According to PET-MAD-S 1.6+D3(BJ) (machine-learned potential), Cs3CdPb2F9 in P-3m1 has an average volume per atom of 21 A^3/atom.

According to DFT-PBEsol, a (110) slab of chalcopyrite CuAlS2 in I-42d (film thickness 7.5 Å) has a conduction band minimum below the vacuum level of 3.8 eV.

According to rSCAN, α-GaF3 has a theoretical widest gap in the density of states around E_F of 5.646 eV and a theoretical HOMO-LUMO energy gap ΔE_HL of 5.646 eV. In the lab, it shows a band gap of 9.8 eV.

At the DFT-r2SCAN level, neutral interstitial H (H_i) in AuCu in P-6m2 (36-site supercell) shows an electronic density of states near the Fermi level (within about 0.4 eV) of 0.269 states/eV per atom.

At the DFT (LDA) level, HfTiGe2 in Amm2 shows a lowest zone-center optical phonon frequency (negative if imaginary) of 49.66 cm⁻¹.

At the DFT-PBE level, a (110) slab of SiGe in Imm2 (H-terminated 3.4 Å slab) shows a conduction band minimum below the vacuum level of 3.1 eV.

At the PBE+D3(BJ) level, neutral antisite W on the Mo sublattice (WMo) in WMoS2Te2 in P3m1 (24-atom simulation cell, with respect to the elemental phases) shows a defect formation enthalpy ΔH_f of 0.4 eV.

According to SevenNet-0 (machine-learned potential), Cd2SeS in P-4m2 has an average volume per atom of 28 A^3/atom.